First-principles data

Within DFT (PBEsol), the Pt/Co3/Zn2 stack under −2.5% strain is found to have a strain energy of the magnetic and capping layers of 1.82 J m⁻².
Within DFT (PBEsol), Rh/Ni1/Co3/Ag1 at +0.5% strain is found to have a strain energy of the magnetic and capping layers of 2.43 J m⁻².
Within DFT (PBEsol), iridium with successive overlayers of Co3, Cu1 and Ag1 (strain −1.5%) is found to have a strain energy of the magnetic and capping layers of 1.97 J m⁻².
platinum with successive overlayers of Co3, Pt1 and Cu2 (strain −2%) was studied in DFT (PBEsol), where its strain energy of the magnetic and capping layers equals 2.39 J m⁻².
Within DFT (PBEsol), platinum with successive overlayers of Ni3, Re1 and Ag1 (strain −0.2%) is found to have a strain energy of the magnetic and capping layers of 2.38 J m⁻².
the Pt/Co2/Pd1 stack under −2.5% strain was studied in DFT (PBEsol), where its strain energy of the magnetic and capping layers equals 1.20 J m⁻².
Within DFT (PBEsol), the Co2 film on platinum with a capping layer of Cu2 is found to have a strain energy of the magnetic and capping layers of 2.28 J m⁻².